Calculated properties

At the DFT-PBEsol level, TaTi4W5 in P4/mmm shows an average volume per atom of 16 Å³ per atom.
At the DFT-HSE06 level, tetragonal Ba2 O6 Sn1 Ti1 in P4/mmm, No. 123 (P4/mmm order with 33% unlike pairs) shows an average volume per atom of 13 Å³ per atom.
At the DFT-PBEsol level, tetragonal Ni1 V1 in P4/mmm, No. 123 shows an average volume per atom of 11 Å³ per atom.
At the DFT-PBEsol level, Ni7Mg in Fm-3m (-0.5% biaxial strain in the (001) plane) shows an average volume per atom of 11 Å³ per atom.